crystal	system	functional	remark	result
In-Ga-Zn oxide (amorphous, 10:1:1 metal atomic ratio)	In atom (bonded to 5 O at 2.08 to 2.23 Å) (the higher in coupling of 2 such), defect-free, quenched sample 4	HSE06 on r2SCAN geometries	such values missed their lab check, which had only other elements; a learned potential made the glass	C_Q (e²qQ/h) of ¹¹⁵In 287 MHz
amorphous In-Ga-Zn oxide (In:Ga:Zn = 2:1:1)	In atom (bonded to 5 O at 2.05 to 2.29 Å), defect-free, quenched sample 3	r2SCAN	such values missed their lab check, which had only other elements; a learned potential made the glass	C_Q (e²qQ/h) of ¹¹⁵In 170 MHz; quadrupole asymmetry parameter η 0.59
InGaZnO₄ in a low-density amorphous state at 5.24 g/cm³	In atom (bonded to 5 O at 2.08 to 2.23 Å), defect-free, quenched sample 5	LAK on r2SCAN geometries	such values missed their lab check, which had only other elements; a learned potential made the glass	C_Q (e²qQ/h) of ¹¹⁵In 155 MHz
amorphous indium gallium oxide with an atomic In:Ga ratio of 3:1	In atom (bonded to 6 O; 3.59 Å from the defect) at an O vacancy holding one H (charge -1; as H on metal; the missing O was bonded to 4 In; nearest metals Ga at 1.6 Å, In at 2.2 Å, In at 2.3 Å, In at 2.6 Å and In at 3.7 Å)	LAK on r2SCAN geometries	such values missed their lab check, which had only other elements; a learned potential made the glass; it may ionize in a larger cell; metals trap two of the electrons, and in HSE06 such forms are almost never as stable as charge +1	C_Q (e²qQ/h) of ¹¹⁵In 267 MHz
amorphous In-Ga-Zn oxide (In:Ga:Zn = 4:1:1)	In atom (bonded to 5 O at 2.07 to 2.22 Å), defect-free, quenched sample 2	r2SCAN	such values missed their lab check, which had only other elements; a learned potential made the glass	C_Q (e²qQ/h) of ¹¹⁵In 263 MHz; quadrupole asymmetry parameter η 0.46
amorphous In-Ga-Zn oxide (In:Ga:Zn = 4:2:3)	In atom (bonded to 6 O at 2.13 to 2.38 Å), defect-free, quenched sample 4	LAK on r2SCAN geometries	such values missed their lab check, which had only other elements; a learned potential made the glass	C_Q (e²qQ/h) of ¹¹⁵In 232 MHz
a-In₂O₃	In atom (bonded to 4 O at 2.01 to 2.06 Å), defect-free, quenched sample 4	r2SCAN with semicore states	such values missed their lab check, which had only other elements; a learned potential made the glass	C_Q (e²qQ/h) of ¹¹⁵In 112 MHz
amorphous indium zinc oxide with an atomic In:Zn ratio of 1:3	In atom (bonded to 6 O at 2.08 to 2.41 Å), defect-free, quenched sample 4	r2SCAN	such values missed their lab check, which had only other elements; a learned potential made the glass	C_Q (e²qQ/h) of ¹¹⁵In 112 MHz; quadrupole asymmetry parameter η 0.35
amorphous indium zinc oxide with an atomic In:Zn ratio of 1:1	In atom (bonded to 6 O; 3.06 Å from the defect) at interstitial H (charge -1; as H on metal; nearest metals Zn at 1.7 Å, In at 1.8 Å, In at 3.1 Å, Zn at 3.1 Å and In at 3.3 Å)	HSE06 on r2SCAN geometries	such values missed their lab check, which had only other elements; a learned potential made the glass; usually not the lowest form at this charge; includes a lasting rearrangement of the glass	C_Q (e²qQ/h) of ¹¹⁵In 197 MHz
amorphous In-Zn oxide (In:Zn = 5:1)	In atom (bonded to 5 O; 3.27 Å from the defect) at interstitial H (charge +1; as a hydroxyl; nearest metals In at 2.5 Å, In at 2.6 Å, In at 2.7 Å, In at 2.9 Å and In at 3.0 Å)	HSE06 on r2SCAN geometries	such values missed their lab check, which had only other elements; a learned potential made the glass	C_Q (e²qQ/h) of ¹¹⁵In 383 MHz